Computed values

Rb1 Se2 Y1 (R-3m) was studied in r2SCAN+rVV10, where its mn* parallel to the (001) plane equals 0.48 m_0 and its electron effective mass me* along the c direction equals 0.70 m_0.